Calculated properties

Task: estimate the HSE06 hybrid DFT result for TcO(SeO3) [No. 11].
Answer: calculated band gap 2.09 eV